Simulation summary

- elementary step CH₃OH* → CH₃* + OH* on Mo(110) at an F precoverage of 7.1 nm⁻², surface cell area 1.12 nm²: harmonic transition-state theory on optB88-vdW//rev-vdW-DF2 (remark: the same calculation in rev-vdW-DF2 missed its lab check on clean surfaces' barriers; the barrier may be too high, as the path starts above the reactants' lowest state; the layer rearranges into a higher form than its reference, and a lower one may exist) base-10 logarithm of the forward reaction rate constant in s⁻¹ at 200 °C 1.4, base-10 logarithm of the forward reaction rate constant in s⁻¹ at 300 °C 3.7, base-10 logarithm of the forward reaction rate constant in s⁻¹ at 400 °C 5.3, log10 of the reactive sticking probability at 300 °C, assuming no blocking by the layer -5.7